Computed values

At the transition-state theory on r2SCAN+rVV10 (no better than guessing on published processes) level, the initial uptake of bis(cyclopentadienyl)dimethylhafnium after the inhibitor butanal (100 Pa; a layer with a one-molecule gap in each cell wherever it stays) on clean W(110) vs. amorphous SiO$_2$ with 4.1 OH/nm² (at 10 Pa precursor) (remark: this method missed its lab check on sticking probabilities; first steps on ideal surfaces, not a film's selectivity; one patch of a glass that a learned potential made; the slab has a lower form; this approach missed its lab check on selectivity; uptake on W(110) is rough) shows a log10 of the ratio of the uptake rate on W(110) to that on SiO$_2$ at 150 °C of -2.8, a log10 of the ratio of the uptake rate on W(110) to that on SiO$_2$ at 250 °C of -3.3 and a log10 of the ratio of the uptake rate on W(110) to that on SiO$_2$ at 350 °C of -3.4.